DFT results

## D022 Al$_3$Nb (#139)
r²SCAN results
atomic volume: 15.7 A^3/atom

## Nb$_9$TaZr (#8)
WC results
remark: doubtful: it includes the strain energy of another functional's geometry
energy relative to the composition-weighted average of Ta$_2$Nb$_9$ and Zr$_2$Nb$_9$ in their C2/m forms: 6.023 meV atom⁻¹

## B$_4$CaNb(11$\bar{2}$0) surface (#191), 4.6 Å thick layer
HSE results
remark: doubtful: it includes the strain energy of another functional's geometry
E$_{surf}$: 2.65 J m⁻²

## ordered ZnGeTe$_{0.75}$Se$_{0.25}$ (#156)
MACE-MPA-0 (machine-learned potential) results
atomic volume: 23.0 A^3/atom

## PuRh$_2$ (#227)
DFT-LDA results
electronic DOS in a window of about ±0.4 eV centered on the Fermi energy: 2.176 states/eV per atom
spin polarization near the Fermi level: 74.77 %
largest on-site spin moment: 4.682 μ_B

## BRh$_2$(010) surface (#62), 5.7 Å thick layer
HISS+SOC results
remark: doubtful: it includes the strain energy of another functional's geometry
E$_{surf}$: 1.96 J m⁻²

## ordered NbMo$_{0.5}$W$_{0.5}$S$_3$Se (#1)
r2SCAN-L results
remark: doubtful: it includes the strain energy of another functional's geometry
E$_{form}$: -1.00 eV per atom

## ordered Ge$_{0.5}$Si$_{0.5}$O$_2$ (#47)
r²SCAN results
theoretical width of the largest electronic gap close to E$_F$: 3.947 eV
theoretical energy gap between occupied and unoccupied states: 3.947 eV